Crystal  Symmetry  Case  Theory  net magnetic moment μ [μB/atom]
Cd2 Mn2 Se1 Te3  P3m1  with the lattice vectors of Cd2Zn2SeTe3  GGA-PBEsol  1.25
Li1 Ni9 Pd2  P-3m1  -  r²SCAN+SOC  0.55